formula & case & method & remark & result \\
\hline
fluorinated monoclinic HfO2(-111), with 18.3 F per nm² & C atom (bonded to 2 H, N and C; C-N 1.46 Å, C-C 1.53 Å; one of 3 alike) of intact adsorbed Hf(NEtMe)4, coverage 0.76 per nm² & r²SCAN+rVV10 & the surface is metastable, as it has a lower form; a bond of the surface opens & shortest bond length C-H 1.09 Å; longest bond length C-H 1.10 Å; height above the adsorbate-free surface's top heavy atom 3.7 Å \\
bare Cu(111) slab & C atom (bonded to 3 H and N; one of 4 alike) of intact adsorbed Zr(NEtMe)4, adsorption density 0.67 nm⁻² & r²SCAN+rVV10 & - & shortest bond length C-H 1.09 Å; longest bond length C-H 1.10 Å; bond length C-N 1.46 Å; height above the adsorbate-free surface's top heavy atom 2.8 Å \\